{"formula": "CsRb3Pd2H8", "sg": "P-4", "xc": "mBEEF", "mixing energy relative to Cs2PdH4 and Rb2PdH4 in the P42/mnm structure [meV atom⁻¹]": 3.368}